Calculations on an O atom (bonded to 2 In and 1 Ga; 3.04 Å from the defect) at interstitial H (charge -1; as a hydroxyl; nearest metals Ga at 2.4 Å, Ga at 2.5 Å, In at 2.6 Å, Zn at 3.0 Å and In at 3.1 Å) in amorphous 5:1:3 indium-gallium-zinc oxide with r2SCAN (remark: not checked against measurements; a learned potential made the glass; it may ionize in a larger cell; metals trap two of the electrons, and in HSE06 such forms are almost never as stable as charge +1; includes a lasting rearrangement of the glass; without the cell's charged background, about 0.2 eV higher per unit of positive charge; with the core hole its sign may differ) yield a ΔEB(O 1s, initial state) with respect to the pristine-film O average of 0.06 eV and a change in the atom's initial-state O 1s binding energy on introducing the defect of 0.18 eV.